Task: estimate the TASK result for a regular Si atom (as a self-trapping site) near the interface of monoclinic HfO2(001) on amorphous SiO2 (at a depth of 0.6 Å in amorphous SiO<sub>2</sub> from interface 1, 4-fold coordinated by O) (remark: one site in one model; includes a wider rearrangement of the stack; the same calculation in HSE06 missed its lab check).
Answer: height of the 0/-2 charge-state transition level above the valence band maximum of monoclinic HfO<sub>2</sub> 4.98 eV